Computed values

With RPBE//rev-vdW-DF2, we obtain for the reaction Mo((CH3)3CN)2(N(CH3)2)2* + O* → Mo((CH3)3CN)2(CH3NCH2)(N(CH3)2)* + OH* on Mo(110) precovered with 9.1 O per nm² (A = 1.75 nm²) (remark: the clean surface's cell may differ in width) a transition-state destabilisation relative to the clean surface, both energies referenced to the gas (positive = less stable) of 2.75 eV.

With r2SCAN+rVV10//rev-vdW-DF2, we obtain for the reaction RuCp2* + O* → Ru(cyclo[CCHCHCHCH])(Cp)* + OH* on Ru(0001) precovered with 10.1 O per nm² (A = 1.59 nm²) (remark: the same calculation in rev-vdW-DF2 missed its lab check on clean surfaces' barriers; the clean surface was searched harder than the layer; it binds differently on the clean surface; the clean surface's cell may differ in width) a transition-state destabilisation relative to the clean surface, both energies referenced to the gas (positive = less stable) of 1.49 eV.